According to r2SCAN meta-GGA, Cs₂MgC₂O₆ (space group R-3m) (remark: doubtful: it relaxed to a cell whose proportions differ from the given one's by over 8%) has a softest optical mode frequency at q = 0 (negative if unstable) of 54.98 1/cm. At the r2SCAN meta-GGA level, In2Al3P5 (space group I-4m2) (at 1 GPa) shows a softest optical mode frequency at q = 0 (negative if unstable) of 60.13 1/cm. At the BEEF-vdW level, Pt₅Au (space group P4/mmm) shows a softest optical mode frequency at q = 0 (negative if unstable) of 41.31 1/cm. According to r2SCAN meta-GGA, Ni₂AgGa (space group I4/mmm) has a softest optical mode frequency at q = 0 (negative if unstable) of 142.9 1/cm. At the DFT (PBEsol) level, MgHg₃ZnTe₅ (space group R3m) (at 3 GPa) shows a softest optical mode frequency at q = 0 (negative if unstable) of 13.19 1/cm. At the rVV10 level, YZnAsS (space group R-3m) shows a softest optical mode frequency at q = 0 (negative if unstable) of 51.01 1/cm. At the PET-OMAD-S (machine-learned potential) level, CuAgZnGeS4 (space group I-4) shows a softest optical mode frequency at q = 0 (negative if unstable) of 60.45 1/cm. According to DFT (PBEsol), GaAl₃N₄ (space group P3m1) (at 10 GPa) has a softest optical mode frequency at q = 0 (negative if unstable) of 128.8 1/cm, an isotropic average of the lattice thermal conductivity tensor at room temperature of 173.1 W/(m K), a κL perpendicular to c at room temperature of 213.3 W/(m K), a lattice thermal conductivity κL along c at room temperature of 92.83 W/(m K) and an average κL at room temperature (isotopically pure) of 180.9 W/(m K). According to DFT (PBEsol), wurtzite InN (space group P6₃mc) has a softest optical mode frequency at q = 0 (negative if unstable) of 83.57 1/cm. At the rigid-ion Morse (force field) level, rock salt ZnO (-1% uniaxial strain along [001]) shows a softest optical mode frequency at q = 0 (negative if unstable) of 319.2 1/cm. At the DFT (PBEsol) level, CsLaTe₂ (space group R-3m) shows a softest optical mode frequency at q = 0 (negative if unstable) of 51.63 1/cm, a mean high-frequency relative permittivity of 6.343, an isotropic average of the lattice thermal conductivity tensor at room temperature of 1.660 W/(m K), a κL perpendicular to c at room temperature of 1.810 W/(m K), a lattice thermal conductivity κL along c at room temperature of 1.360 W/(m K) and an average κL at room temperature (isotopically pure) of 1.664 W/(m K). At the LC-ωPBE level, NaLi₂MoF₆ (space group R-3) (+3% uniaxial strain along [0001]) shows a softest optical mode frequency at q = 0 (negative if unstable) of 104.0 1/cm. At the DFT (PBEsol) level, BeCdZn2Se4 (space group Pmm2) shows a softest optical mode frequency at q = 0 (negative if unstable) of 45.18 1/cm, a mean high-frequency relative permittivity of 7.204, an isotropic average of the lattice thermal conductivity tensor at room temperature of 7.697 W/(m K), an average κL at room temperature (isotopically pure) of 7.978 W/(m K) and a polarization-averaged long-wavelength refractive index of 2.684. According to SevenNet-l3i5 (machine-learned potential), LaPO₄ (space group I4₁/a) has a softest optical mode frequency at q = 0 (negative if unstable) of 96.11 1/cm. At the PET-OMAD-S (machine-learned potential) level, TaNb₂AsSb₂ (space group Imm2) shows a softest optical mode frequency at q = 0 (negative if unstable) of 38.94 1/cm. At the r2SCAN meta-GGA level, Hg₃Cd₂Se₅ (space group R3m) shows a softest optical mode frequency at q = 0 (negative if unstable) of 17.22 1/cm.